Formula & Symmetry & System & Theory & Result & lab value \\
\hline
tetragonal TiO$_2$ & P4$_2$/nmc, tetragonal & - & PBEsol & minimum optical phonon frequency ω$_{min}$ at the Γ point (imaginary modes negative) -101.9 cm-1; mean electronic dielectric constant ε$_∞$ 8.084; zero-frequency electronic refractive index (directional average) 2.843; optical anisotropy Δn (n$_e$ − n$_o$) -0.447 & TiO2 (phase not stated): refractive index = 2.5 (white pigment); TiO2 (rutile, P42/mnm): electronic permittivity = 7.37 (weighted mean over directions), size of the birefringence = 0.2871 (single crystal, at 589 nm, positive uniaxial) \\
SnSi7 & P-43m & +1% biaxial strain in the (001) plane, other dimensions held & PBE & strain energy 2.479 meV/atom; half-trace of the in-plane stress tensor (compression negative) 1.772 GPa & - \\